Calculated properties

Formula  Space group  Method  Remark  p-type pinning energy E<sub>pin</sub>(p) − E<sub>VBM</sub> [eV]  n-type doping limit below the CBM [eV]
Pa3Rh3Sb4  I-43d  r²SCAN with HSE06 band edges  only lower bounds  -0.38  -0.43
CdSbS<sub>2</sub>Cl  Pnma  r²SCAN with HSE06 band edges  -  0.65  0.64